DFT results

gaseous Ni(hfac)2 (hfac: hexafluoroacetylacetonato) was studied in PBE0-D3(BJ) (remark: a ground state's spin is unsure), where its E_BS − E_T (broken-symmetry singlet vs triplet) equals 4.0 kJ/mol.
Within ωB97M(2)//PBE0-D3(BJ), gaseous TaI3 is found to have an E_BS − E_T (broken-symmetry singlet vs triplet) of 13.9 kJ/mol.